First-principles data

Task: estimate the PBEsol result for cubic Ba2BiTaO6 (space group Fm-3m, no. 225) (+1% [111] uniaxial strain).
Answer: energy relative to the unstrained cell 0.395 meV/atom and uniaxial stress, positive in tension 0.798 GPa

Task: estimate the PET-OMAD-S (machine-learned potential) result for NbMo2 (space group P-3m1, no. 164) (+3.6% (0001) biaxial strain).
Answer: energy relative to the unstrained cell 33.08 meV/atom and mean in-plane stress, positive in tension 9.603 GPa

Q: What does PBE give for GaAlAsSb (space group R3m, no. 160) (+1% (10-10) biaxial strain)?
A: The energy relative to the unstrained cell is 1.882 meV/atom and the mean in-plane stress, positive in tension is 1.117 GPa.

Task: estimate the MACE-MPA-0 (machine-learned potential) result for CoPd2Ni (space group P4/mmm, no. 123) (+1.5% (110) biaxial strain).
Answer: energy relative to the unstrained cell 5.766 meV/atom and mean in-plane stress, positive in tension 4.471 GPa

Q: What does PET-OMAD-S (machine-learned potential) give for Si2CGe (space group P3m1, no. 156) (-1% (10-10) biaxial strain)?
A: The energy relative to the unstrained cell is 2.353 meV/atom and the mean in-plane stress, positive in tension is -2.461 GPa.

Task: estimate the PET-MAD-S 1.6 (machine-learned potential) result for GeSi3C3Sn (space group Pmm2, no. 25) (-3% [100] uniaxial strain).
Answer: energy relative to the unstrained cell 10.72 meV/atom and uniaxial stress, positive in tension -8.839 GPa

Task: estimate the MACE-MPA-0 (machine-learned potential) result for TaWC (space group C2/m, no. 12) (-3.6% (001) biaxial strain).
Answer: energy relative to the unstrained cell 64.74 meV/atom and mean in-plane stress, positive in tension -21.24 GPa

Task: estimate the MEAM (force field) result for FeCo3 (space group Cmmm) (+2.4% biaxial strain in the (001) plane).
Answer: energy relative to the unstrained cell 14.15 meV/atom and mean in-plane stress, positive in tension 8.838 GPa

Task: estimate the PET-OMAD-S (machine-learned potential) result for WPO5 (space group Pnma, no. 62) (-1% [010] uniaxial strain).
Answer: energy relative to the unstrained cell 0.711 meV/atom and uniaxial stress, positive in tension -1.609 GPa

Task: estimate the r2SCAN+rVV10 result for graphite (carbon) (space group P63/mmc, no. 194) (+1% biaxial strain parallel to (0001), zero out-of-plane strain).
Answer: energy relative to the unstrained cell 6.290 meV/atom and mean in-plane stress, positive in tension 12.40 GPa

Q: What does optB88-vdW give for BiAlSb2Te6 (space group R3m, no. 160) (+2.4% (0001) biaxial strain)?
A: The energy relative to the unstrained cell is 7.805 meV/atom and the mean in-plane stress, positive in tension is 1.512 GPa.

Task: estimate the PET-OMAD-S+D3(BJ) (machine-learned potential) result for BaCa2F6 (space group P-3m1, no. 164) (+1.6% biaxial strain parallel to (0001), zero out-of-plane strain).
Answer: energy relative to the unstrained cell 3.801 meV/atom and mean in-plane stress, positive in tension 2.442 GPa

Q: What does PET-OMat-S (machine-learned potential) give for Cd4S3Se (space group P3m1) (-0.5% biaxial strain in the (0001) plane)?
A: The energy relative to the unstrained cell is 0.353 meV/atom and the mean in-plane stress, positive in tension is -0.421 GPa.

Task: estimate the SevenNet-0 (machine-learned potential) result for CuAlCr4S8 (space group F-43m, no. 216) (+2% [111] uniaxial strain).
Answer: energy relative to the unstrained cell 2.136 meV/atom and uniaxial stress, positive in tension 1.971 GPa

Q: What does PBE give for MgCd3Zn4O8 (space group P3m1) (+1% uniaxial strain along [0001])?
A: The energy relative to the unstrained cell is 0.534 meV/atom and the uniaxial stress, positive in tension is 1.303 GPa.

Task: estimate the MACE-MPA-0 (machine-learned potential) result for a 2D sheet of NbSe2 (niobium diselenide) (+0.75% equibiaxial in-plane strain).
Answer: energy relative to the unstrained cell 1.110 meV/atom and mean in-plane stress, positive in tension 0.668 N/m

Task: estimate the GFN1-xTB (tight binding) result for AlB3As4 (space group P-43m) (-4.5% biaxial strain in the (001) plane).
Answer: energy relative to the unstrained cell 46.85 meV/atom and mean in-plane stress, positive in tension -11.75 GPa

Task: estimate the MACE-MPA-0 (machine-learned potential) result for Li2TaSbO6 (space group R3) (+4.5% shear strain between [0001] and [11-20]).
Answer: energy relative to the unstrained cell 7.501 meV/atom and shear stress 4.928 GPa

Task: estimate the SevenNet-0 (machine-learned potential) result for CoAg (space group P-6m2, no. 187) (-3.6% [11-20] uniaxial strain).
Answer: energy relative to the unstrained cell 11.15 meV/atom and uniaxial stress, positive in tension -7.525 GPa

Q: What does PBEsol give for 21R-SiC (space group R3m) (+0.5% uniaxial strain along [0001])?
A: The energy relative to the unstrained cell is 0.418 meV/atom and the uniaxial stress, positive in tension is 2.652 GPa.

Q: What does LDA give for In2GaPAs2 (space group Cm, no. 8) (-2% (001) biaxial strain)?
A: The energy relative to the unstrained cell is 7.282 meV/atom and the mean in-plane stress, positive in tension is -2.407 GPa.

Task: estimate the PBE result for defect chalcopyrite CdIn2Se4 (space group I-4) (+3.6% biaxial strain in the (100) plane, other dimensions held).
Answer: energy relative to the unstrained cell 10.88 meV/atom and mean in-plane stress, positive in tension 1.718 GPa

Task: estimate the LDA result for ScZnAlO4 (space group R3m, no. 160) (-0.75% (0001) biaxial strain).
Answer: energy relative to the unstrained cell 1.408 meV/atom and mean in-plane stress, positive in tension -2.599 GPa

Task: estimate the PBE result for ScNaF4 (space group R-3m, no. 166) (+1.6% [0001] uniaxial strain).
Answer: energy relative to the unstrained cell 0.363 meV/atom and uniaxial stress, positive in tension 1.082 GPa

Task: estimate the PBEsol result for lanthanum dititanate pyrochlore (+1% (001) biaxial strain).
Answer: energy relative to the unstrained cell 2.403 meV/atom and mean in-plane stress, positive in tension 3.066 GPa

Task: estimate the GFN1-xTB (tight binding) result for 4H-germanium (space group P63/mmc, no. 194) (+2.4% biaxial strain parallel to (0001), zero out-of-plane strain).
Answer: energy relative to the unstrained cell 13.51 meV/atom and mean in-plane stress, positive in tension 3.443 GPa

Q: What does GFN1-xTB (tight binding) give for LiAg7 (space group Fm-3m, no. 225) (+1.6% [110] uniaxial strain, lateral dimensions fixed)?
A: The energy relative to the unstrained cell is 1.770 meV/atom and the uniaxial stress, positive in tension is 1.838 GPa.

Q: What does r2SCAN give for tetragonal SiS2 (space group I-42d) (-1.5% uniaxial strain along [100])?
A: The energy relative to the unstrained cell is 0.567 meV/atom and the uniaxial stress, positive in tension is -0.552 GPa.

Task: estimate the PBE+D3(BJ) result for Ga4TeSeS2 (space group P3m1, no. 156) (+1.6% (0001) biaxial strain).
Answer: energy relative to the unstrained cell 3.900 meV/atom and mean in-plane stress, positive in tension 1.657 GPa

Task: estimate the PET-MAD-S 1.6+D3(BJ) (machine-learned potential) result for Mg4SiGe (space group P4/mmm, no. 123) (+1.5% [100] uniaxial strain).
Answer: energy relative to the unstrained cell 1.599 meV/atom and uniaxial stress, positive in tension 1.650 GPa

Task: estimate the PBEsol result for GeSi3O8 (space group C2/m) (-2.4% biaxial strain in the (001) plane).
Answer: energy relative to the unstrained cell 15.74 meV/atom and mean in-plane stress, positive in tension -12.74 GPa

Task: estimate the PBE result for SnGe4S2Se3 (space group R3m, no. 160) (+2% (10-10) biaxial strain).
Answer: energy relative to the unstrained cell 3.417 meV/atom and mean in-plane stress, positive in tension 1.113 GPa